With DFT-HSE06, we obtain for a Gd substitutional on Ga in hexagonal gallium nitride a nearest-neighbour Gd–N distance, charge state 0 of 2.16 angstrom and a Δr(Gd) from the lattice site, q = 0 of 0.03 angstrom.